DFT results

Calculations on the neutral V_Te defect in rhombohedral InSb2Te4 in R-3m, rhombohedral (Te-rich) with r2SCAN+rVV10 yield an energy of formation of 1.2 eV.